Compound	Symmetry	System	Theory	Result	measured
rutile tin(IV) oxide	-	-	r2SCAN+rVV10	ρ 6.95 g/cm^3; E_coh 5.01 eV per atom	density = 6.99 g/cm³ (cassiterite, gem-quality mineral), cohesive energy = 330 kcal/mol (rutile)
Sr2MgIrO6	I4/m	-	r2SCAN	ρ 6.62 g/cm^3; E_coh 5.27 eV per atom	-
Cs13Ag5F19	P-1	-	r2SCAN	ρ 4.90 g/cm^3; energy relative to competing phases 48 meV per atom; E_coh 3.43 eV per atom	-
Tl4HgSeS2	Ibam	-	r2SCAN+rVV10	ρ 8.80 g/cm^3; energy relative to competing phases 24 meV per atom; E_coh 2.74 eV per atom	-
EuSn3	Pm-3m	-	PBE	ρ 7.73 g/cm^3; energy relative to competing phases -47 meV per atom; E_coh 3.37 eV per atom; N(EF) 0.34 per eV per atom	-
YHSe	P-6m2	-	r2SCAN+rVV10	ρ 5.67 g/cm^3; energy relative to competing phases -109 meV per atom; E_coh 4.82 eV per atom	-
LiGaO2	P3121	-	r2SCAN	ρ 4.34 g/cm^3; energy relative to competing phases 104 meV per atom; E_coh 4.64 eV per atom	LiGaO2 (orthorhombic, class 2mm, Pna21): density = 4.19 g/cm³
MnFe4Ir8	Cm	-	r2SCAN	ρ 17.10 g/cm^3; energy relative to competing phases 83 meV per atom; E_coh 6.19 eV per atom; N(EF) 0.75 per eV per atom	-
SrMnTeO6	P312	-	r2SCAN+rVV10	ρ 5.08 g/cm^3; energy relative to competing phases -65 meV per atom; E_coh 4.88 eV per atom	-
ScCuSn	P6_3mc	NM calculation	r2SCAN	ρ 6.59 g/cm^3; E_coh 4.32 eV per atom; N(EF) 0.15 per eV per atom	-
BaPbBi2	P4/mmm	-	r2SCAN+rVV10	ρ 9.50 g/cm^3; energy relative to competing phases 61 meV per atom; E_coh 3.16 eV per atom; N(EF) 0.64 per eV per atom	-
LaCo2Pt3	P6/mmm	-	PBE	ρ 13.47 g/cm^3; energy relative to competing phases 131 meV per atom; E_coh 5.64 eV per atom; N(EF) 1.43 per eV per atom	-